Simulation summary

- Ta3CoB5 [Amm2], (111) surface: DFT-r2SCAN surface energy 2.72 J/m^2
- Si1−xGex (x = 0.96875)–ZnxCd1−xS (x = 0.1875) heterointerface, coherently strained to (110)-oriented Ge: HSE06 + spin-orbit coupling (remark: this method failed a lab check: barrier for electrons) conduction band offset ΔEc (positive if lower in Si0.03125Ge0.96875) -0.402 eV